Compound  Symmetry  System  Method  Remark  Result  experiment
tetragonal scandium manganese gold carbide Sc2MnAuC  P4/mmm  6 GPa  HSE  not the ground state  net magnetization 0.66 μB/atom  -
monoclinic CuNCO  P2_1/m  -  PBEsol+D3(BJ)  doubtful  hole effective mass m_h* harmonically averaged over directions 1.590 mₑ  -
trigonal Nb2TiCN2  P-3m1  -  WC  -  density of states within about 0.2 eV of the Fermi energy 0.435 states/eV per atom  -
PbSb2O6-type calcium metaantimonate  -  biaxially strained by -4.5% in the (0001) plane  GGA-PBEsol  -  theoretical band gap E_g 3.55 eV  unstrained CaSb2O6 (layered structure, P-31m): band gap 3.6 eV
tetragonal AlGa2P2As  I-4m2  2 GPa  PET-OMat-S (machine-learned potential)  -  V/N 21.2 Å³ per atom  -
In2Al3P5  I-4m2  -  r2SCAN0  -  theoretical band gap E_g 3.16 eV  -
half-Heusler BiFeNb  F-43m  -  PET-OMat-S+D3(BJ) (machine-learned potential)  -  formation enthalpy 0.04 eV atom⁻¹  -
monoclinic Ti2TaNbCu8 intermetallic  C2/m  biaxially strained by +1% in the (010) plane  r²SCAN  -  theoretical band gap E_g 0.00 eV  -
tetragonal strontium zinc sulfide Sr4ZnS5  I4/mmm  -  r²SCAN  without LO-TO splitting  highest phonon wavenumber at q = 0 (without LO–TO splitting) 376 1/cm  -
monoclinic Cd2Cu4SiGeS8  Pm  -  AM05  doubtful: it includes the strain energy of another functional's geometry  formation enthalpy -0.42 eV atom⁻¹  -
monoclinic magnesium gold indium selenide Mg2AuInSe4  Cm  -  r²SCAN  -  V/N 27.0 Å³ per atom  -
cubic Zr3HfCN3  Pm-3m  -  HSE  -  lowest Γ-point phonon frequency excluding acoustic modes (imaginary reported as negative) 170.5 1/cm  -
rhombohedral manganese(II) metasilicate  R-3  biaxially strained by +0.8% in the (0001) plane  HSE  -  lattice parameter along the a axis 4.818 angstrom; c lattice constant 14.26 angstrom; ρ 4.554 g/cm³; mean nearest-neighbor separation 1.838 angstrom; smallest first-neighbour distance of oxygen 1.780 angstrom; distance from O to its farthest first-shell neighbor 2.068 angstrom  unstrained MnSiO3 (rhodonite, triclinic, P-1): density 3.72 g/cm³
tetragonal Mo2RhAl intermetallic  P4/mmm  -  PET-OMAD-S (machine-learned potential)  -  formation enthalpy -0.22 eV atom⁻¹  -
rhombohedral Pb4SnSe4Te  R3m  -  r2SCAN+rVV10  -  formation enthalpy -0.59 eV atom⁻¹  -
cubic beryllium telluride  Fm-3m  -  OFR2  -  density of states within about 0.2 eV of the Fermi energy 0.308 states/eV per atom; average band velocity magnitude at E_F 6.541 10⁵ m/s; ΔE relative to the ZB phase 501.7 meV per atom  -
Sr2SiO4  Fddd  -  MACE-MPA-0 (machine-learned potential)  -  lowest Γ-point phonon frequency excluding acoustic modes (imaginary reported as negative) 71.43 1/cm  -
monoclinic Ti6ZrHf2CN2  Cm  -  GGA-PBEsol  -  K_0 148 GPa  -
trigonal Mg2BaAsSb  P3m1  -  r²SCAN  -  ρ 4.274 g/cm³; mean nearest-neighbor separation 2.884 angstrom; lattice parameter along the a axis 4.638 angstrom; c lattice constant 7.978 angstrom; average distance from the Ba site to its 6 nearest neighbors 3.444 angstrom  -
Lu2C3N6  C2/m  -  r²SCAN  -  theoretical direct band gap 3.046 eV  -
trigonal Ga2Au2S3Se  P3m1  3 GPa  DFT-LDA  -  density of states within about 0.2 eV of the Fermi energy 0.319 states/eV per atom  -
rhombohedral SnGe2Sb2Te6  R3m  6 GPa  r2SCAN+rVV10  -  lowest Γ-point phonon frequency excluding acoustic modes (imaginary reported as negative) 37.15 1/cm  -
tetragonal platinum monosilicide  P4/nmm  -  HSE12s  -  density of states within about 0.2 eV of the Fermi energy 0.107 states/eV per atom  -
monoclinic Rb2H2Te  C2/c  biaxially strained by -0.8% in the (100) plane  r²SCAN  -  distance from Rb to its farthest first-shell neighbor 4.405 angstrom  -